First-principles data

α-CsCl (Pm-3m), (110) surface, 5.7 Å film; DFT-PBEsol; electron affinity χ 1.0 eV